| Crystal | Case | Functional | Remark | Enthalpy at 298 K relative to the separated reactants [kJ/mol] |
|---|---|---|---|---|
| reactant complex of the gas-phase protolysis MoCp(CO)2(NO) + HCOOH → Mo(HCOO)(CO)2(NO) + CpH | in the singlet electronic state | PW6B95-D3(BJ)//ωB97X-D3(BJ) | not checked against measurements | -25.0 |
| the reactant complex of the gas-phase ligand exchange MoCl5 + Zn(C2H5)2 → Mo(C2H5)Cl4 + Zn(C2H5)Cl | doublet | ωB97M-V//ωB97X-D3(BJ) | not checked against measurements | -23.5 |
| an intermediate of the gas-phase ligand exchange TaBr5 + AlH(CH3)2 → TaHBr4 + Al(CH3)2Br | singlet, with both the old and the new bonds | r²SCAN-D4//ωB97X-D3(BJ) | not checked against measurements | -134.6 |
| the reactant complex of the gas-phase ligand exchange YCl3 + Al(CH3)3 → Y(CH3)Cl2 + Al(CH3)2Cl | singlet | r²SCAN-D4//ωB97X-D3(BJ) | not checked against measurements | -78.9 |
| the reactant complex of the gas-phase abstraction AlH(CH3)2 + CH3 → Al(CH3)2 + CH4 | doublet | PW6B95-D3(BJ)//ωB97X-D3(BJ) | not checked against measurements | -29.2 |
| intermediate in the gas-phase exchange of ligands between CrO2Cl2 and BH3 to give CrH(O)2Cl and BH2Cl | 2S+1 = 1, both reactant-side and product-side bonds present | r²SCAN-D4//ωB97X-D3(BJ) | not checked against measurements | -46.4 |
| reactant complex of the gas-phase abstraction Rh(acac)(cod) + OH → Rh(CH3C(O)CHC(CH2)O)(cod) + H2O | doublet; acac: acetylacetonate, cod: 1,5-cyclooctadiene | PW6B95-D3(BJ)//ωB97X-D3(BJ) | not checked against measurements | -131.3 |
| reactant-side complex (gas-phase protolysis, In(CH3)3 + N2H4 → In(NH2NH)(CH3)2 + CH4) | in the singlet electronic state | ωB97M-V//ωB97X-D3(BJ) | not checked against measurements | -67.1 |
| reactant complex of the gas-phase reaction Ru(dmbd)(CO)2 + Si(OH)(NH2)3 → RuH(OSi(NH2)3)(dmbd)(CO)2 | singlet; second reactant: a molecular model of a silanol on nitride; surface modeled: silicon nitride; dmbd: 2,3-dimethylbutadiene | PW6B95-D3(BJ)//ωB97X-D3(BJ) | not checked against measurements | -106.8 |
| prereaction complex for the addition MoO2F2(g) + N2H4(g) → MoO(NH2NH)(OH)F2(g) | in the singlet electronic state | PW6B95-D3(BJ)//ωB97X-D3(BJ) | not checked against measurements | -93.5 |
| exit-channel complex of the gas-phase WF6 + H → WF5 + HF abstraction | S = 1/2 | PW6B95-D3(BJ)//ωB97X-D3(BJ) | not checked against measurements; strong spin-orbit coupling is left out | -110.7 |
| the reactant complex of the gas-phase protolysis TaF5 + CH3OH → Ta(CH3O)F4 + HF | singlet | PW6B95-D3(BJ)//ωB97X-D3(BJ) | not checked against measurements | -101.7 |
| reactant complex of the gas-phase reaction Si(CH3)2(N(CH3)2)2 + B(OH)(OSiH3)2 → Si(CH3)2(N(CH3)2)(OB(OSiH3)2) + HN(CH3)2 | singlet; second reactant: a molecular model of boron's hydroxyl; surface modeled: silica | PBE0-D3(BJ)//ωB97X-D3(BJ) | not checked against measurements | -42.0 |
| TaF4I···SiH2FI product complex formed by gas-phase ligand exchange between TaF5 and SiH2I2 | in the singlet electronic state | PW6B95-D3(BJ)//ωB97X-D3(BJ) | not checked against measurements | -39.0 |
| an intermediate of the gas-phase ligand exchange Al(CH3CH(CH3)O)(CH3)2 + Zn(C2H5)2 → Al(C2H5)(CH3)2 + Zn(CH3CH(CH3)O)(C2H5) | singlet, with both the old and the new bonds | r²SCAN-D4//ωB97X-D3(BJ) | not checked against measurements | -90.4 |
| pre-reactive complex in the gas-phase insertion reaction of RhCl(CO)2 with SiCl2 to give Rh(SiCl3)(CO)2 | in the singlet electronic state | r²SCAN-D4//ωB97X-D3(BJ) | not checked against measurements | -136.9 |
| reactant-side complex (gas-phase protolysis, AlH(CH3)2 + H2O2 → Al(CH3)2(OOH) + H2) | in the singlet electronic state | ωB97M-V//ωB97X-D3(BJ) | not checked against measurements | -73.8 |
| exit-channel complex of the gas-phase TiI4 + H → TiI3 + HI abstraction | S = 1/2 | r²SCAN-D4//ωB97X-D3(BJ) | not checked against measurements | -70.7 |
| product complex of the gas-phase ligand exchange Al(N(CH3)2)3 + Al(CH3)3 → Al(N(CH3)2)2(CH3) + Al(N(CH3)2)(CH3)2 | in the singlet electronic state | PW6B95-D3(BJ)//ωB97X-D3(BJ) | not checked against measurements | -240.7 |
| intermediate of the gas-phase ligand exchange TiCpCl3 + BH3 → TiHCpCl2 + BH2Cl | 2S+1 = 1, both reactant-side and product-side bonds present | r²SCAN-D4//ωB97X-D3(BJ) | not checked against measurements | -59.3 |
| reactant complex of the gas-phase abstraction Rh(cod)Cp + CH3 → Rh(cyclo[CH2CH2CHCHCH2CHCHCH])Cp + CH4 | doublet; cod: 1,5-cyclooctadiene | r²SCAN-D4//ωB97X-D3(BJ) | not checked against measurements | -5.3 |
| reactant complex of the gas-phase abstraction Si(CH3)3(N(CH3)2) + OH → Si(CH3)3(N(CH2)(CH3)) + H2O | S = 1/2 | PW6B95-D3(BJ)//ωB97X-D3(BJ) | not checked against measurements | -41.8 |
| pre-reactive complex of the abstraction TaF5 + CH3 → TaF4 + CH3F in the gas phase | S = 1/2 | r²SCAN-D4//ωB97X-D3(BJ) | not checked against measurements; strong spin-orbit coupling is left out | -26.5 |
| Si(CH3)(OCH3)3···Al(CH3O)(CH3)2 product complex formed by gas-phase ligand exchange between Si(OCH3)4 and Al(CH3)3 | in the singlet electronic state | r²SCAN-D4//ωB97X-D3(BJ) | not checked against measurements | -122.5 |